First-principles data

crystal, symmetry, theory, result
TmRhIn, P6̄2m, r²SCAN, bulk elastic modulus 112 GPa
Fe7Ga3, C2/m, r²SCAN, calculated band gap E_g 0.0 eV
GdURu2, P4/mmm, r²SCAN, electric field gradient V_zz at Gd -5.33 ×10²¹ V/m²; Gd quadrupolar asymmetry parameter η_Q 0.00; absolute value of eQV_zz/h at the gadolinium nucleus 164 MHz; highest NQR transition frequency for Gd 81.8 MHz; electric field gradient V_zz at Ru 0.90 ×10²¹ V/m²; Ru quadrupolar asymmetry parameter η_Q 0.00
SrRh₃Si₂, P6/mmm, r²SCAN, calculated band gap E_g 0.0 eV